Calculated properties

According to DFT-r2SCAN, germanium substituting for silicon (Ge_Si) in tetragonal Co2Si2Zr [I4/mmm] (1 in 10) has a density of states within about 0.4 eV of the Fermi energy of 0.502 states/eV per atom.
According to DFT (LDA), the orthorhombic N2OTi2(010) surface [Cmc2_1] (6.0 Å film) has a calculated minimum direct energy gap of 2.144 eV.
According to DFT-HSE06, phosphorus substituting for germanium (P_Ge) (site 4 of 8) in monoclinic Ge11Si [C2] (1 in 33) has a calculated max. energy gap near E_F of 0.494 eV and a calculated ε(lowest unoccupied) − ε(highest occupied) of 0.000 eV.
At the PBEsol+SOC level, orthorhombic Hf2IrO8W [Cmmm] (remark: doubtful) shows a max. atomic spin moment m_s of 0.138 μB and a maximum absolute site-resolved orbital moment m_orb of 0.033 μB.
According to DFT-r2SCAN, the (110) surface of Hf5CoZn4 [P4/mmm] (6.8 Å film) has a surface energy per unit area of 1.9 J/m^2.
According to r2SCAN+rVV10, Ga substituting for Zn (site 2 of 2) in Zn2SiO4 [R-3] (1 in 12) (remark: doubtful) has a substitutional energy of 1.2 eV.
At the HSE12s level, the tetragonal Fe3MnNi2(110) surface [P4mm] (6.0 Å film) shows a total magnetic moment per atom of 2.6 μB/atom.
At the DFT-PBEsol level, a neutral O vacancy (next to 2 Bi and 1 Pt) in NiPtBi2O8 [P2/m] (24-atom cell, from the pure elements) (remark: doubtful) shows a formation enthalpy of 1.7 eV.
According to LAK, Hf5ZrCO2 [Cm] (remark: doubtful: it includes the strain energy of another functional's geometry) has a formation energy from the elements of -1.5 eV per atom.
At the DFT-HSE06 level, the cubic IrRhSnZn(110) surface [F-43m] (8.8 Å film) shows a calculated bandgap energy of 0.0 eV.
At the r2SCAN+SOC level, Li substituting for Cu in CaY2Cu [P4/mmm] (1 in 8) shows a density of states within about 0.4 eV of the Fermi energy of 1.057 states/eV per atom.
According to PBEsol+DMFT, the tetragonal Ga4Mn5V(110) surface [P4/mmm] (4.0 Å film) has a max. long-lived d moment (PM state) of 3.510 μB and a largest instantaneous d-electron local moment of 3.655 μB.